r2SCAN + spin-orbit coupling predicts that SnAs2Te4 (space group R-3m) has a SOC-induced valence-band spin splitting of 0.00 meV, a VB spin-splitting coefficient α of 0.00 eV Å, a spin-splitting energy ΔE (CB) of 0.00 meV and a k-linear conduction-band spin-splitting coefficient of 0.00 eV Å.
r2SCAN + spin-orbit coupling gives alpha-Li2ZnGeS4 a SOC-induced valence-band spin splitting of 0.00 meV, a VB spin-splitting coefficient α of 0.05 eV Å and a spin-splitting energy ΔE (CB) of 0.00 meV.
r2SCAN + spin-orbit coupling gives Sn5O2(PO4)2 (space group P-1) a SOC-induced valence-band spin splitting of 0.00 meV, a VB spin-splitting coefficient α of 0.00 eV Å, a spin-splitting energy ΔE (CB) of 0.00 meV and a k-linear conduction-band spin-splitting coefficient of 0.00 eV Å.
r2SCAN + spin-orbit coupling predicts that CsCdBr2F (space group P4/mmm) has a SOC-induced valence-band spin splitting of 0.00 meV, a VB spin-splitting coefficient α of 0.00 eV Å, a spin-splitting energy ΔE (CB) of 0.00 meV and a k-linear conduction-band spin-splitting coefficient of 0.00 eV Å.
r2SCAN + spin-orbit coupling predicts that RbMg2In2Cl7 (space group C2/m) has a SOC-induced valence-band spin splitting of 0.00 meV, a VB spin-splitting coefficient α of 0.00 eV Å, a spin-splitting energy ΔE (CB) of 0.00 meV and a k-linear conduction-band spin-splitting coefficient of 0.00 eV Å.
r2SCAN + spin-orbit coupling gives Sn(SH)I (space group C2/m) a SOC-induced valence-band spin splitting of 0.00 meV, a VB spin-splitting coefficient α of 0.00 eV Å, a spin-splitting energy ΔE (CB) of 0.00 meV and a k-linear conduction-band spin-splitting coefficient of 0.00 eV Å.
r2SCAN + spin-orbit coupling predicts that MoO2Br2 (space group Pmm2) has a SOC-induced valence-band spin splitting of 0.00 meV and a spin-splitting energy ΔE (CB) of 41 meV.
r2SCAN + spin-orbit coupling gives Ba2PdF6 (space group Cmce) a SOC-induced valence-band spin splitting of 0.00 meV, a VB spin-splitting coefficient α of 0.00 eV Å, a spin-splitting energy ΔE (CB) of 0.00 meV and a k-linear conduction-band spin-splitting coefficient of 0.00 eV Å.
r2SCAN + spin-orbit coupling predicts that Sr3ScAs3 (space group Cmce) has a SOC-induced valence-band spin splitting of 0.00 meV, a VB spin-splitting coefficient α of 0.00 eV Å, a spin-splitting energy ΔE (CB) of 0.00 meV and a k-linear conduction-band spin-splitting coefficient of 0.00 eV Å.
r2SCAN + spin-orbit coupling gives Hg3GeTe2F6 (space group C2/m) a SOC-induced valence-band spin splitting of 0.00 meV, a VB spin-splitting coefficient α of 0.00 eV Å, a spin-splitting energy ΔE (CB) of 0.00 meV and a k-linear conduction-band spin-splitting coefficient of 0.00 eV Å.
r2SCAN + spin-orbit coupling predicts that SrAgBr2Cl (space group P2_1/m) has a SOC-induced valence-band spin splitting of 0.00 meV, a VB spin-splitting coefficient α of 0.00 eV Å, a spin-splitting energy ΔE (CB) of 0.00 meV and a k-linear conduction-band spin-splitting coefficient of 0.00 eV Å.
r2SCAN + spin-orbit coupling gives C7H16N2O (space group P2_12_12) a SOC-induced valence-band spin splitting of 0.00 meV and a spin-splitting energy ΔE (CB) of 0.00 meV.
r2SCAN + spin-orbit coupling predicts that KCeAuS3 (space group Cmcm) has a SOC-induced valence-band spin splitting of 0.00 meV, a VB spin-splitting coefficient α of 0.00 eV Å, a spin-splitting energy ΔE (CB) of 0.00 meV and a k-linear conduction-band spin-splitting coefficient of 0.00 eV Å.
r2SCAN + spin-orbit coupling predicts that CaSnSe2 (space group R-3m) has a SOC-induced valence-band spin splitting of 0.00 meV, a VB spin-splitting coefficient α of 0.00 eV Å, a spin-splitting energy ΔE (CB) of 0.00 meV and a k-linear conduction-band spin-splitting coefficient of 0.00 eV Å.
r2SCAN + spin-orbit coupling gives Ga3O3N (space group R-3m) a SOC-induced valence-band spin splitting of 0.00 meV, a VB spin-splitting coefficient α of 0.00 eV Å, a spin-splitting energy ΔE (CB) of 0.00 meV and a k-linear conduction-band spin-splitting coefficient of 0.00 eV Å.
r2SCAN + spin-orbit coupling gives C13H15N2O5PS (space group P-1) a SOC-induced valence-band spin splitting of 0.00 meV, a VB spin-splitting coefficient α of 0.00 eV Å, a spin-splitting energy ΔE (CB) of 0.00 meV and a k-linear conduction-band spin-splitting coefficient of 0.00 eV Å.